Simulation summary

| compound | symmetry | case | theory | remark | substitution energy [eV] |
|---|---|---|---|---|---|
| α-trisilicon tetranitride | - | Ga_Si center (site 2 of 2), 1 out of 12 | PET-OMat-S (machine-learned potential) | - | 2.98 |
| fcc technetium | - | Ru_Tc center, 1 out of 27 | PET-OMat-S (machine-learned potential) | - | 0.01 |
| SnSi4C5 | P3m1 | N substituting for C (site 1 of 5), 1 in 20 | SevenNet-l3i5 (machine-learned potential) | - | -0.78 |
| α-lead difluoride | - | Ga_Pb center, 1 out of 8 | GGA-PBEsol | doubtful | 1.43 |
| W3MoN4 | No. 187 | C_N center (next to 6 W), 1 out of 12 | r2SCAN meta-GGA | - | -0.47 |
| ZnCdGeSiO6 | No. 146 | Ga_Cd center, 1 out of 4 | GGA-PBEsol | - | 0.44 |
| NiAg2Cu2Al5 | No. 8 | Zn_Al center (next to 4 Ag, 1 Cu and 1 Ni), 1 out of 15 | MACE-MPA-0 (machine-learned potential) | - | 0.23 |
| WZ aluminium arsenide | - | Se_As center, 1 out of 18 | PET-OMAD-S+D3(BJ) (machine-learned potential) | - | -0.58 |
| HfZrO4 (hafnium zirconate) | No. 65 | Y_Zr center, 1 out of 4 | GGA-PBEsol | - | 2.42 |
| Li2TaNbO6 | No. 146 | Pb_Li center (site 1 of 2), 1 out of 8 | GGA-PBE | - | 4.47 |
| HfSeTe | No. 156 | P_Se center, 1 out of 9 | MACE-MPA-0 (machine-learned potential) | doubtful: it includes the strain energy of another functional's geometry | 1.37 |
| InGaPAs | R3m | Si substituting for As (next to 4 Ga), 1 in 8 | GGA-PBEsol | - | 1.18 |
| TaNbN | No. 156 | W_Ta center, 1 out of 9 | PET-OMat-S (machine-learned potential) | - | 1.35 |
| LiRhB2 | No. 187 | C_B center, 1 out of 12 | GGA-PBEsol | - | 0.81 |
| In3Al2As4Sb | P1 | Ge substituting for In (site 1 of 3), 1 in 9 | GGA-PBE | doubtful: it includes the strain energy of another functional's geometry | 0.97 |
| Zn6S2Se3Te | No. 6 | Cl_Se center (site 3 of 3), 1 out of 6 | DFT-LDA | doubtful: it includes the strain energy of another functional's geometry | 0.98 |
| Li2Cu2SeTe | No. 99 | Bi_Te center, 1 out of 4 | WC | doubtful: it includes the strain energy of another functional's geometry | 1.16 |
| NaAgCl2 | No. 123 | S_Cl center (next to 4 Ag and 2 Na), 1 out of 16 | PET-OMat-S (machine-learned potential) | - | 1.70 |
| B1 germanium carbide | - | N_C center, 1 out of 16 | GGA-PBEsol | - | -2.09 |
| SnSiO4 | Cmmm | Bi substituting for Sn, under +2% of biaxial strain in the (001) plane ({001} on the underlying tetragonal axes), 1 in 4 | GGA-PBEsol | - | 3.26 |
| Cd3ZnSe3Te | P3m1 | Sb substituting for Te, 1 in 4 | MACE-MPA-0 (machine-learned potential) | - | 1.29 |
| Sr3Ti2SnO9 | P4/mmm | N substituting for O (site 1 of 4), 1 in 18 | SevenNet-l3i5 (machine-learned potential) | - | 4.90 |
| Al4HfZrC5 | No. 160 | Zn_Al center (site 1 of 4), 1 out of 12 | rev-vdW-DF2 | doubtful: it includes the strain energy of another functional's geometry | 2.84 |
| HfSn3S8 | No. 166 | Sb_Sn center, 1 out of 6 | GGA-PBE | - | 0.69 |
| Ge3Si3N8 | No. 6 | Sb_Ge center (site 2 of 3), 1 out of 6 | PET-OMat-S (machine-learned potential) | - | 3.39 |
| SrCuP | No. 194 | Si_P center, 1 out of 8 | DFT-LDA | doubtful: it includes the strain energy of another functional's geometry | 1.51 |
| Zn2HfSnO6 | No. 146 | Ga_Zn center (site 1 of 2), 1 out of 8 | PET-OMat-S (machine-learned potential) | - | -0.18 |
| Ti4Pt4Ge3Si | Amm2 | Hf substituting for Ti (site 2 of 3), 1 in 8 | optB88-vdW | doubtful: it includes the strain energy of another functional's geometry | -0.16 |
| C15 NbCr2 | - | Mo_Cr center, 1 out of 16 | DFT-LDA | doubtful: it includes the strain energy of another functional's geometry | 0.34 |
| YOI (yttrium oxide iodide) | - | N_O center in a sheet, 1 out of 8 | SevenNet-0 (machine-learned potential) | - | 4.18 |
| InGaSe2 | No. 6 | Zn_Ga center (site 3 of 4), 1 out of 8 | PBE+D3(BJ) | - | 0.61 |
| 3C-gallium monophosphide | - | As_P center, 1 out of 16 | PBE+D3(BJ) | - | 0.21 |